Relaxed structures from a DFT study of Cu on Ga's site at the As core of the Frank partial of vacancy type in GaAs (F-43m)

They can include metastable forms and reference structures, such as a clean host or a free molecule. Learned potentials proposed many of the starting structures, and made any amorphous part.

The defect in the dipole's cell (As308CuGa307, charge -1, net moment 1 μB), relaxed in r2SCAN:
616
Lattice="21.3215 -21.2769 -1.8854 20.0624 21.2769 1.9412 0 0 16.0337" pbc="T T T"
Ga 26.289 -11.037 0.028
As 26.291 -8.579 0.033
Ga 28.539 -7.614 0.008
As 33.07 -7.455 0.032
Ga 7.867 -6.633 0.041
As 28.512 -5.205 0.023
Ga 24.008 -4.542 0.043
As 7.912 -4.172 0.032
Ga 30.557 -3.881 0.035
As 35.282 -3.736 0.049
Ga 10.275 -3.617 -0.022
Ga 3.359 -2.953 0.03
As 24.102 -2.108 0.041
Ga 29.544 -1.698 0.035
Ga 26.365 -1.223 0.022
As 3.499 -0.471 0.04
As 37.714 -0.356 0.047
As 19.11 -18.345 0.09
Ga 21.502 -17.585 0.093
As 21.588 -15.12 0.072
Ga 23.949 -14.343 0.061
Ga 16.948 -14.104 0.077
As 23.972 -11.877 0.05
As 17.003 -11.638 0.072
Ga 19.349 -10.951 0.066
Ga 12.43 -10.401 0.08
As 19.38 -8.501 0.065
As 12.445 -7.947 0.096
Ga 21.702 -7.755 0.054
Ga 14.812 -7.389 0.063
Ga 35.275 -6.263 0.051
As 21.709 -5.309 0.055
As 14.845 -4.959 0.068
Ga 17.189 -4.328 0.071
Ga 37.642 -2.852 0.054
As 17.241 -1.91 0.093
Ga 19.554 -1.173 0.071
Ga 12.68 -0.603 0.107
Ga 14.938 2.113 0.224
As 12.588 1.729 0.89
Ga 9.466 7.568 1.786
As 7.36 6.193 1.936
As 14.087 7.651 1.925
As 9.534 10.029 1.877
As 16.305 11.023 1.95
Ga 11.684 11.332 1.912
Ga 27.467 -14.282 2.033
As 27.473 -11.779 2.041
Ga 29.687 -10.622 2.016
As 29.762 -8.157 2.032
Ga 25.151 -7.765 2.041
Ga 31.893 -6.785 2.04
As 25.151 -5.313 2.043
Ga 27.41 -4.385 2.027
As 31.89 -4.272 2.04
As 4.516 -3.833 2.027
Ga 6.899 -3.097 2.012
Ga 34.058 -2.936 2.046
As 27.728 -1.954 2.031
Ga 22.993 -1.247 2.049
As 34.068 -0.306 2.039
Ga 4.881 0.292 1.999
Ga 38.961 0.451 2.049
Ga 31.876 0.993 2.029
As 22.985 1.18 2.045
Ga 25.293 1.954 2.032
As 4.989 2.81 2.007
As 32.157 3.476 2.02
Ga 34.543 4.03 2.023
As 25.299 4.361 2.022
As 18.531 4.521 2.044
Ga 27.645 4.929 2.019
Ga 20.819 5.302 2.026
As 34.653 6.517 2.013
As 27.723 7.362 2.004
As 20.842 7.741 1.992
Ga 30.103 7.867 2.007
Ga 23.156 8.481 1.995
Ga 16.331 8.58 1.963
As 30.124 10.322 1.998
As 23.186 10.924 1.98
Ga 25.526 11.609 1.987
Ga 18.61 11.865 1.963
As 25.563 14.053 1.976
As 18.637 14.32 1.953
Ga 20.978 15.105 1.964
As 21.047 17.563 1.954
As 22.691 -18.409 2.1
Ga 17.942 -17.494 2.093
As 25.127 -15.153 2.066
As 18.066 -15.014 2.081
Ga 20.429 -14.281 2.077
As 20.482 -11.816 2.069
As 13.547 -11.337 2.072
Ga 22.819 -11.047 2.057
Ga 15.9 -10.717 2.075
As 22.842 -8.588 2.055
As 15.922 -8.267 2.078
As 8.958 -7.562 2.054
Ga 18.269 -7.624 2.07
Ga 11.306 -6.951 2.069
As 18.294 -5.187 2.075
As 11.316 -4.472 2.089
Ga 20.607 -4.454 2.062
Ga 13.724 -4.113 2.072
As 20.686 -2.018 2.064
As 13.695 -1.718 2.091
Ga 16.073 -1.077 2.085
As 7.216 -0.627 2.104
As 16.242 1.314 2.1
Ga 18.51 2.091 2.066
Ga 7.407 3.606 2.075
Ga 13.979 5.255 2.125
As 11.56 4.732 2.542
As 12.704 1.491 3.407
As 10.842 6.88 3.663
Ga 12.888 8.274 3.905
As 12.89 10.71 3.924
As 15.149 14.248 3.943
As 17.506 17.598 3.946
As 19.978 20.876 3.945
Ga 26.276 -11.036 4.047
As 26.282 -8.576 4.049
As 12.447 -7.937 4.048
Ga 28.515 -7.581 4.029
As 33.076 -7.468 4.043
As 28.499 -5.182 4.039
As 7.906 -4.14 4.047
Ga 30.555 -3.878 4.042
As 35.283 -3.737 4.048
Ga 3.369 -2.949 4.021
Ga 29.542 -1.696 4.017
Ga 26.367 -1.228 4.046
As 3.529 -0.469 3.985
Ga 1.19 0.392 3.99
As 30.534 0.501 4.038
Ga 35.364 0.514 4.035
As 26.396 1.152 4.045
Ga 15.008 2.098 4.032
As 35.619 3.046 4.031
Ga 3.771 3.638 3.99
As 28.735 4.119 4.042
As 21.91 4.453 4.037
Ga 31.123 4.48 4.037
Ga 24.217 5.194 4.042
Ga 17.419 5.339 4.045
As 31.21 6.938 4.016
Ga 33.576 7.481 4.02
As 24.27 7.624 4
As 17.433 7.774 3.987
Ga 26.61 8.28 3.986
Ga 19.729 8.584 3.997
As 26.642 10.712 3.985
As 19.746 11.032 3.974
Ga 29.016 11.258 3.999
Ga 15.128 11.769 3.952
Ga 22.073 11.799 3.981
As 22.122 14.253 3.97
Ga 24.477 14.979 3.981
Ga 17.468 15.129 3.955
Ga 19.879 18.4 3.955
As 19.113 -18.345 4.1
Ga 21.505 -17.589 4.103
As 21.587 -15.123 4.084
Ga 23.946 -14.347 4.071
Ga 16.947 -14.108 4.082
As 23.964 -11.879 4.064
As 17.002 -11.643 4.076
Ga 19.349 -10.952 4.073
Ga 12.436 -10.388 4.06
As 19.381 -8.502 4.072
Ga 21.703 -7.757 4.061
Ga 14.81 -7.369 4.088
Ga 7.865 -6.603 4.054
Ga 35.276 -6.265 4.057
As 21.711 -5.311 4.063
As 14.834 -4.933 4.1
Ga 24.012 -4.544 4.05
Ga 17.183 -4.327 4.08
Ga 37.642 -2.851 4.061
As 24.102 -2.11 4.054
As 17.241 -1.908 4.069
Ga 19.554 -1.168 4.058
Ga 12.649 -0.812 4.146
As 37.713 -0.355 4.051
Cu 8.326 0.117 4.127
As 19.556 1.263 4.093
Ga 21.855 2.019 4.05
As 8.508 2.548 4.057
As 15.157 4.495 4.085
Ga 10.281 -3.589 4.21
Ga 10.946 3.088 4.259
As 10.274 -1.183 4.836
Ga 28.612 1.829 4.799
Ga 9.556 7.329 5.79
As 9.599 9.88 5.835
As 7.346 6.167 5.908
As 13.989 7.523 5.939
Ga 11.684 11.31 5.926
Ga 27.495 -14.302 6.049
As 27.487 -11.795 6.041
Ga 29.716 -10.666 5.96
As 29.774 -8.186 6.006
Ga 31.892 -6.783 6.039
Ga 27.409 -4.377 6.047
As 31.89 -4.268 6.047
As 4.49 -3.841 6.033
As 27.746 -1.949 6.047
As 7.012 -0.616 6.006
As 34.128 -0.336 6.047
Ga 4.743 0.327 6.002
Ga 31.935 0.873 6.038
Ga 25.22 1.914 6.039
As 4.976 2.82 5.994
As 32.154 3.413 6.029
Ga 7.41 3.618 5.982
Ga 34.528 4.021 6.034
As 25.339 4.343 6.028
Ga 27.67 5.064 6.024
Ga 20.801 5.292 6.041
As 34.65 6.509 6.026
As 27.709 7.46 6.011
As 20.855 7.735 5.998
Ga 30.106 7.887 6.014
Ga 16.244 8.514 5.98
Ga 23.167 8.485 6.002
As 30.132 10.338 6.006
As 23.19 10.926 5.987
As 16.282 10.978 5.961
Ga 25.535 11.595 5.994
Ga 18.59 11.844 5.974
As 25.57 14.046 5.985
As 18.63 14.307 5.962
Ga 20.974 15.1 5.969
As 21.053 17.561 5.958
As 22.701 -18.408 6.111
Ga 17.94 -17.492 6.1
As 25.141 -15.152 6.074
As 18.062 -15.012 6.089
Ga 20.425 -14.28 6.085
As 20.479 -11.815 6.078
As 13.537 -11.316 6.078
Ga 22.814 -11.045 6.068
Ga 15.898 -10.73 6.08
As 22.84 -8.585 6.066
As 15.924 -8.286 6.079
Ga 25.148 -7.76 6.054
As 8.972 -7.57 6.055
Ga 18.267 -7.629 6.077
Ga 11.358 -7.092 6.083
As 25.151 -5.309 6.056
As 18.289 -5.194 6.08
As 11.41 -4.673 6.096
Ga 20.602 -4.461 6.067
Ga 13.738 -4.012 6.111
Ga 6.861 -3.119 6.055
Ga 34.073 -2.951 6.054
As 20.658 -2.026 6.069
As 13.843 -1.57 6.144
Ga 22.969 -1.258 6.056
Ga 16.192 -1.037 6.087
Ga 38.97 0.45 6.055
As 22.94 1.169 6.051
As 16.046 1.366 6.134
Ga 18.378 2.106 6.081
As 18.501 4.533 6.07
Ga 13.882 5.072 6.069
As 12.091 3.436 6.374
Ga 28.612 1.83 7.272
As 10.392 -1.208 7.367
As 10.705 6.854 7.845
Ga 8.335 0.186 7.936
Ga 12.824 8.195 7.937
As 12.874 10.66 7.935
As 20.004 20.88 7.948
Ga 26.288 -11.036 8.048
Ga 28.539 -7.614 8.026
As 33.071 -7.456 8.049
As 28.512 -5.205 8.04
As 7.919 -4.171 8.039
Ga 10.285 -3.622 8.002
Ga 3.37 -2.953 8.036
Ga 26.364 -1.223 8.039
As 3.527 -0.471 8.035
Ga 1.185 0.394 8.021
As 30.533 0.501 8.037
As 26.398 1.157 8.034
As 8.585 2.82 8.037
As 35.619 3.044 8.038
Ga 3.786 3.643 7.993
As 28.734 4.125 8.011
As 21.918 4.451 8.04
Ga 31.124 4.482 8.017
Ga 24.222 5.193 8.014
As 31.21 6.939 8.017
Ga 33.572 7.496 8.023
As 24.267 7.623 8.012
As 17.444 7.779 7.981
Ga 26.608 8.276 8.031
Ga 19.738 8.585 7.991
As 26.638 10.708 8.01
As 19.75 11.033 7.979
Ga 29.01 11.255 8.007
Ga 15.109 11.755 7.957
Ga 22.075 11.798 7.988
As 15.143 14.242 7.951
As 22.118 14.251 7.976
Ga 24.47 14.971 7.98
Ga 17.465 15.128 7.962
As 17.509 17.599 7.953
Ga 19.887 18.403 7.96
As 19.11 -18.345 8.106
Ga 21.501 -17.585 8.107
As 21.586 -15.12 8.088
Ga 23.946 -14.343 8.075
Ga 16.948 -14.103 8.093
As 23.971 -11.877 8.068
As 17.002 -11.638 8.088
Ga 19.348 -10.951 8.082
Ga 12.431 -10.405 8.097
As 26.29 -8.578 8.052
As 19.379 -8.5 8.081
As 12.447 -7.954 8.111
Ga 21.701 -7.755 8.071
Ga 14.813 -7.391 8.08
Ga 7.869 -6.634 8.056
Ga 35.275 -6.263 8.067
As 21.708 -5.309 8.072
As 14.848 -4.961 8.084
Ga 24.007 -4.541 8.059
Ga 17.191 -4.329 8.088
Ga 30.556 -3.881 8.052
As 35.283 -3.736 8.065
Ga 37.643 -2.852 8.069
As 24.1 -2.107 8.057
As 17.24 -1.91 8.107
Ga 29.544 -1.698 8.051
Ga 19.553 -1.173 8.086
Ga 12.691 -0.608 8.123
As 37.714 -0.356 8.061
Ga 35.364 0.513 8.059
As 19.562 1.258 8.054
Ga 21.858 2.017 8.056
As 15.102 4.519 8.113
Ga 17.377 5.348 8.079
Ga 14.946 2.115 8.235
Ga 10.716 4.335 8.162
As 12.595 1.733 8.886
Ga 9.471 7.564 9.802
As 14.09 7.653 9.941
As 9.534 10.026 9.894
Ga 11.684 11.33 9.929
Ga 29.687 -10.625 10.033
As 29.762 -8.16 10.049
Ga 27.41 -4.385 10.044
As 4.511 -3.835 10.044
Ga 6.903 -3.165 10.041
As 27.727 -1.954 10.047
As 7.178 -0.654 10.03
Ga 4.824 0.311 10.028
Ga 31.876 0.993 10.045
Ga 25.293 1.954 10.049
As 4.975 2.815 10.023
As 32.157 3.476 10.037
Ga 7.386 3.601 10.028
Ga 34.543 4.03 10.039
As 25.298 4.361 10.039
Ga 27.644 4.929 10.035
Ga 20.819 5.304 10.042
As 7.359 6.185 9.955
As 34.652 6.517 10.029
As 27.723 7.361 10.02
As 20.843 7.743 10.008
Ga 30.102 7.866 10.023
Ga 23.157 8.483 10.012
Ga 16.334 8.582 9.979
As 30.124 10.322 10.013
As 23.187 10.925 9.997
As 16.307 11.025 9.966
Ga 25.527 11.609 10.003
Ga 18.613 11.867 9.979
As 25.565 14.054 9.99
As 18.641 14.323 9.969
Ga 20.983 15.108 9.978
As 21.054 17.567 9.97
As 22.685 -18.41 10.118
Ga 17.941 -17.494 10.11
As 25.121 -15.151 10.083
As 18.065 -15.014 10.097
Ga 20.428 -14.281 10.094
Ga 27.463 -14.292 10.054
As 20.481 -11.816 10.085
As 27.474 -11.787 10.058
As 13.548 -11.339 10.09
Ga 22.817 -11.047 10.074
Ga 15.9 -10.718 10.093
As 22.841 -8.587 10.072
As 15.923 -8.268 10.095
Ga 25.15 -7.763 10.058
As 8.96 -7.569 10.068
Ga 18.269 -7.624 10.087
Ga 11.311 -6.968 10.087
Ga 31.894 -6.786 10.057
As 25.15 -5.312 10.06
As 18.295 -5.187 10.092
As 11.329 -4.49 10.099
Ga 20.607 -4.454 10.079
As 31.89 -4.274 10.057
Ga 13.733 -4.116 10.091
Ga 34.057 -2.936 10.063
As 20.684 -2.017 10.08
As 13.708 -1.721 10.102
Ga 22.99 -1.247 10.065
Ga 16.08 -1.077 10.103
As 34.067 -0.306 10.055
Ga 38.96 0.451 10.061
As 22.985 1.18 10.062
As 16.251 1.315 10.111
Ga 18.516 2.093 10.081
As 18.532 4.523 10.059
Ga 13.987 5.258 10.143
As 11.565 4.742 10.555
As 12.739 1.496 11.405
As 10.846 6.882 11.681
Ga 12.894 8.276 11.923
As 12.891 10.71 11.941
Ga 28.515 -7.582 12.045
Ga 3.36 -2.96 12.04
Ga 29.542 -1.696 12.035
As 3.502 -0.477 12.005
Ga 1.167 0.393 12.006
Ga 15.032 2.109 12.048
As 35.619 3.046 12.048
Ga 3.759 3.645 12.012
As 31.211 6.937 12.032
Ga 33.576 7.479 12.037
As 24.27 7.623 12.017
As 17.436 7.778 12.004
Ga 26.61 8.278 12.003
Ga 19.731 8.586 12.014
As 26.641 10.711 12.001
As 19.748 11.034 11.991
Ga 29.017 11.251 12.015
Ga 15.13 11.77 11.968
Ga 22.075 11.799 11.998
As 15.15 14.249 11.959
As 22.122 14.254 11.986
Ga 24.478 14.971 11.995
Ga 17.469 15.129 11.971
As 17.507 17.598 11.962
Ga 19.879 18.399 11.969
As 19.98 20.876 11.954
As 19.11 -18.346 12.118
Ga 21.501 -17.588 12.124
As 21.584 -15.122 12.101
Ga 23.943 -14.346 12.093
Ga 16.947 -14.109 12.1
As 23.963 -11.879 12.08
As 17.002 -11.644 12.094
Ga 19.349 -10.953 12.091
Ga 26.276 -11.037 12.062
Ga 12.438 -10.394 12.079
As 26.282 -8.577 12.064
As 19.381 -8.502 12.089
As 12.45 -7.942 12.067
Ga 21.703 -7.757 12.078
As 33.076 -7.469 12.059
Ga 14.813 -7.371 12.106
Ga 7.861 -6.636 12.072
Ga 35.276 -6.266 12.073
As 21.711 -5.311 12.08
As 28.499 -5.183 12.055
As 14.839 -4.935 12.118
Ga 24.011 -4.543 12.067
Ga 17.188 -4.325 12.098
As 7.901 -4.167 12.074
Ga 30.555 -3.879 12.058
As 35.282 -3.737 12.065
Ga 37.641 -2.851 12.077
As 24.101 -2.109 12.071
As 17.244 -1.906 12.089
Ga 19.555 -1.166 12.077
Ga 26.366 -1.229 12.062
As 37.713 -0.355 12.065
As 30.534 0.501 12.055
Ga 35.363 0.514 12.05
As 26.396 1.152 12.063
As 19.557 1.264 12.111
Ga 21.855 2.019 12.068
As 8.552 2.611 12.068
As 28.734 4.118 12.059
As 15.164 4.504 12.105
As 21.911 4.453 12.053
Ga 31.123 4.48 12.053
Ga 24.217 5.194 12.059
Ga 17.425 5.345 12.063
Ga 10.27 -3.647 12.201
Ga 12.701 -0.79 12.159
Ga 8.243 0.107 12.157
Ga 11.023 3.09 12.273
As 10.348 -1.229 12.838
Ga 28.612 1.828 12.816
Ga 9.557 7.321 13.81
As 7.346 6.145 13.921
As 9.598 9.875 13.851
Ga 11.684 11.308 13.943
Ga 29.717 -10.667 13.976
As 29.774 -8.187 14.021
Ga 4.665 0.327 14.041
As 4.955 2.814 14.017
As 32.154 3.413 14.046
As 25.339 4.343 14.045
Ga 27.669 5.063 14.041
As 34.65 6.508 14.044
As 13.991 7.525 13.957
As 27.709 7.459 14.027
As 20.855 7.734 14.015
Ga 30.106 7.884 14.031
Ga 16.246 8.514 13.998
Ga 23.166 8.483 14.019
As 30.132 10.335 14.022
As 23.188 10.923 14.005
As 16.282 10.978 13.979
Ga 25.533 11.588 14.011
Ga 18.59 11.843 13.991
As 25.563 14.039 14.004
As 18.628 14.306 13.979
Ga 20.972 15.097 13.986
As 21.046 17.558 13.976
As 22.698 -18.409 14.13
Ga 17.939 -17.493 14.119
As 25.141 -15.152 14.092
As 18.062 -15.012 14.107
Ga 20.425 -14.28 14.104
Ga 27.497 -14.308 14.069
As 20.479 -11.815 14.095
As 27.488 -11.799 14.052
As 13.537 -11.317 14.097
Ga 22.814 -11.045 14.085
Ga 15.899 -10.731 14.098
As 22.841 -8.585 14.083
As 15.925 -8.287 14.098
Ga 25.148 -7.76 14.069
As 8.973 -7.575 14.076
Ga 18.268 -7.629 14.095
Ga 11.358 -7.092 14.098
Ga 31.892 -6.783 14.055
As 25.151 -5.309 14.072
As 18.291 -5.194 14.098
As 11.41 -4.667 14.11
Ga 20.603 -4.46 14.085
Ga 27.409 -4.377 14.063
As 31.89 -4.268 14.063
Ga 13.742 -4.011 14.124
As 4.471 -3.851 14.055
Ga 6.841 -3.169 14.077
Ga 34.073 -2.951 14.07
As 20.659 -2.025 14.088
As 27.746 -1.949 14.062
Ga 22.97 -1.258 14.074
Ga 16.196 -1.034 14.109
As 6.921 -0.644 14.084
As 34.129 -0.336 14.064
Ga 38.964 0.45 14.072
Ga 31.936 0.873 14.055
As 22.94 1.169 14.069
Ga 25.219 1.914 14.057
Ga 18.379 2.108 14.099
Ga 7.382 3.591 14.053
Ga 34.528 4.02 14.051
As 18.503 4.534 14.087
Ga 13.889 5.075 14.091
Ga 20.803 5.292 14.059
As 13.848 -1.566 14.17
As 16.048 1.369 14.156
As 12.101 3.438 14.407
Ga 28.613 1.83 15.289
As 10.361 -1.189 15.367
As 10.703 6.854 15.865
Ga 8.274 0.168 16.021
Ga 1.171 0.393 16.045
Ga 3.785 3.643 16.033
As 28.734 4.125 16.028
Ga 31.124 4.481 16.034
Ga 24.222 5.192 16.032
As 31.21 6.939 16.034
Ga 33.572 7.495 16.042
As 24.267 7.622 16.029
As 17.443 7.777 15.999
Ga 12.822 8.195 15.954
Ga 26.608 8.275 16.049
Ga 19.736 8.582 16.008
As 12.873 10.66 15.953
As 26.638 10.707 16.028
As 19.747 11.03 15.996
Ga 29.011 11.249 16.025
Ga 15.108 11.754 15.974
Ga 22.072 11.793 16.005
As 15.142 14.241 15.968
As 22.112 14.246 15.995
Ga 24.462 14.96 16.002
Ga 17.464 15.126 15.979
As 17.506 17.598 15.97
Ga 19.881 18.401 15.979
As 19.994 20.879 15.967
As 30.534 0.501 16.054
Ga 35.364 0.512 16.077
As 26.398 1.157 16.051
As 19.56 1.258 16.074
Ga 21.857 2.016 16.074
As 8.573 2.809 16.083
As 35.619 3.043 16.055
As 15.104 4.517 16.134
As 21.918 4.45 16.057
Ga 17.378 5.346 16.096
Ga 10.707 4.335 16.188
